{"formula": "γ-CuBr", "sg": "F-43m", "xc": "PW91", "calculated E_gap [eV]": 0.43, "experiment": "band gap 3.05 eV (zinc blende, 298 K)"}
{"formula": "monoclinic ordered Sc0.5In0.5N", "sg": "C2/m", "xc": "MACE-MPA-0 (machine-learned potential)", "Hill shear modulus [GPa]": 99.15, "E_VRH [GPa]": 247.1}
{"formula": "Ca3LaSi8", "sg": "P-4m2", "case": "neutral Si vacancy (site 1 of 4), 24-atom cell", "xc": "r2SCAN meta-GGA", "mean outward displacement of first-shell atoms from the defect site [Å]": -0.071, "max. displacement of host atoms [Å]": 0.110}
{"formula": "B1 HfN", "case": "(110) surface plane, 9.5 Å film", "xc": "DFT-LDA", "electron work function [eV]": 3.68, "experiment": "HfN (Fm-3m): work function 3.7 eV"}